First-principles data

La4SbAsSe2 (P2/m) was studied in r2SCAN+rVV10, where its nearest neighbours (La–As) equals 3.07 Å, its nearest neighbours (La–Se) equals 3.07 Å and its nearest neighbours (La–Sb) equals 3.15 Å.
Within r2SCAN+U, Ba2Cu7(AsO4)6 (P-1) is found to have a nearest neighbours (As–O) of 1.66 Å, a nearest neighbours (Cu–O) of 1.90 Å and a nearest neighbours (Ba–O) of 2.61 Å.
Within r²SCAN, BaCaZn10 (Pmmm) is found to have a nearest neighbours (Zn–Zn) of 2.58 Å, a nearest neighbours (Ca–Zn) of 3.04 Å and a nearest neighbours (Ba–Zn) of 3.25 Å.
Within r²SCAN, BaCu4Sb2 (R-3m) is found to have a nearest neighbours (Cu–Cu) of 2.60 Å, a nearest neighbours (Cu–Sb) of 2.61 Å and a nearest neighbours (Ba–Sb) of 3.46 Å.
Within r²SCAN, Ca3Mg2In2 (Immm) is found to have a nearest neighbours (Mg–Mg) of 2.94 Å, a nearest neighbours (Mg–In) of 2.96 Å and a nearest neighbours (Ca–Mg) of 3.34 Å.
Within r²SCAN, HfTi6Sn6 (P6/mmm) is found to have a nearest neighbours (Ti–Ti) of 2.83 Å, a nearest neighbours (Ti–Sn) of 2.86 Å and a nearest neighbours (Hf–Sn) of 2.98 Å.
BaTa8O14 (Pbam) was studied in r²SCAN, where its nearest neighbours (Ta–O) equals 1.95 Å and its nearest neighbours (Ba–O) equals 2.79 Å.
Within r²SCAN, Co4In (I4/m) is found to have a nearest neighbours (Co–Co) of 2.44 Å and a nearest neighbours (Co–In) of 2.65 Å.